Calculations on the (0001) facet of hexagonal Mn3Ir (space group P6_3/mmc, No. 194) (8.1 Å thick film) with PBE (remark: doubtful) yield a γ_surf of 2.66 J/m².
With LDA, we obtain for the (110) facet of monoclinic CoAl7 (space group P2/m, No. 10) (12.1 Å thick film) (remark: doubtful: it includes the strain energy of another functional's geometry) a γ_surf of 0.91 J/m².
With PW91, we obtain for the (100) facet of orthorhombic AgCuAl2 (space group Imm2, No. 44) (7.3 Å thick film) a γ_surf of 1.02 J/m².
With LDA, we obtain for the (100) facet of tetragonal CeO2 (space group I4_1/amd, No. 141) (8.5 Å thick film) a γ_surf of 0.82 J/m². Experiment gives CeO2 (Fm-3m) a mean surface energy of 1.16 J/m² (surface enthalpy, anhydrous surface, averaged over facets, calorimetry on nanoparticles).
With PBEsol, we obtain for the (100) facet of monoclinic RuNi7Si4 (space group C2/m, No. 12) (10.1 Å thick film) a γ_surf of 2.21 J/m².
Calculations on the (010) facet of monoclinic RbKRe4As4 (space group C2/m, No. 12) (7.9 Å thick film) with LDA yield a γ_surf of 1.52 J/m².
With PET-OMAD-S (machine-learned potential), we obtain for the (11-20) facet of trigonal CdZn2Se3 (space group P3m1, No. 156) (8.1 Å thick film) a γ_surf of 0.33 J/m².
With MACE-MPA-0 (machine-learned potential), we obtain for the (110) facet of orthorhombic CoNiB (space group Fmmm, No. 69) (7.2 Å thick film) a γ_surf of 2.86 J/m².